First-principles data

* elementary step SiH3CH3* → SiH2CH3* + H* on NiSi(111) (Ni/Si termination, CO precoverage 8.6 nm⁻²), 1.16 nm² surface supercell: RPBE//rev-vdW-DF2 (remark: the surface itself rearranges; the layer rearranges into a higher form than its reference, and a lower one may exist) Ea of the reverse step, with the products adsorbed apart as the reference 1.51 eV
* IrSi (Pnma), Ga_Si, rich limits from the elemental reference phases or the onset of spontaneous vacancy formation, neglecting secondary compound phases: RPBE on r²SCAN geometries (remark: not checked against measurements) Ga impurity formation energy in the Ir-rich limit, referenced to bulk Ga -0.48 eV, Ga impurity formation energy in the Si-rich limit, referenced to bulk Ga 0.85 eV
* sphalerite ZnSe, Mn_Zn: DD-RSH-CAM (remark: this method missed its lab check) only stable charge state 0.00 e
* freestanding (011)-oriented HfO2 thin film 8 cation layers thick, cut from the ferroelectric orthorhombic Pca2_1 phase, polarization along c, HF adsorbed on both sides, 1 per side per 37 Å² surface cell: one-shot HSE06 on r²SCAN+rVV10 orbitals and geometries (remark: not checked against measurements; the bare film is only metastable; it may have no barrier to the lower form; sensitive to the arrangement of H; only metastable) ionisation energy change ΔIE from the bare film (bulk band-edge reference, two-face average) 1.77 eV
* InP (F-43m), ordered substitutional alloy with Be occupying 1/8 of the In sites, In7BeP8 (F-43m), uncharged cell, pure shear stress on (111) along [11-2], other stresses zero: DFT-r2SCAN normal strain εn across the shear plane at γ = 39.4% -1.9 %
* a-In-Zn-O (cation ratio In:Zn = 1:3), O atom (neighbours Zn at 1.90 Å (which has 4 O), Zn at 2.02 Å (4 O), Zn at 2.04 Å (4 O), In at 2.07 Å (5 O); 2.38 Å from the defect) at an O vacancy (charge +2; the missing O was bonded to 2 In and 2 Zn; nearest metals Zn at 2.3 Å, Zn at 2.4 Å, In at 2.5 Å, In at 2.6 Å and Zn at 2.9 Å): r²SCAN with half a core hole (remark: such values missed their lab check; a learned potential made the glass) O K-edge XAS onset shift vs. the same atom in the defect-free structure -0.20 eV, O K-edge XAS centroid shift vs. the same atom in the defect-free structure 0.14 eV
* amorphous InGaZnO_x (In/Ga/Zn molar ratio 4/1/1), In atom (bonded to 6 O at 2.10 to 2.40 Å), quenched sample no. 5, free of defects: LAK on r²SCAN geometries (remark: such values missed their lab check, which had only other elements; a learned potential made the glass) ¹¹⁵In nuclear quadrupole coupling constant (C_Q) -113 MHz
* heavily Lu-doped ZnO (P6₃mc) at a doping level of 5.9×10²⁰ cm⁻³ (1.39% of Zn replaced), periodically doped with neutral impurities, r2SCAN cell parameters from before doping, excluding SOC: DFT-r2SCAN (remark: not checked against measurements) rms electron–defect scattering matrix element of the dopant multiplied by supercell volume Ω, for q = 0.40 Å⁻¹ at 0.54 eV from the conduction band edge 32 eV Å³